At the DD-RSH-CAM level, fergusonite yttrium orthoniobate in C2/c, monoclinic shows a theoretical band gap of 6.41 eV. In experiments on it, the optical gap is 4.4 eV (luminescence excitation spectrum).

According to DD-r²SCANH, BiAl2Rb2AsH2 in Pc, monoclinic (superlattice with 2/2 periodicity) has a theoretical band gap of 2.36 eV.